Task: estimate the r2SCAN+rVV10 result for bis(N,N'-diisopropylacetamidinato)manganese adsorbed on bare Cu(111) (1.48 nm² cell) (remark: crowded by its periodic images; the adsorbed molecule has a nearly broken bond).
Answer: shortest distance from the molecule's N to the surface's Cu 2.01 Å, shortest distance from the molecule's Mn to the surface's Cu 2.54 Å, relative lengthening of the molecule's most elongated Mn-N bond upon adsorption 68 % and Bader charge of the adsorbate -0.02 e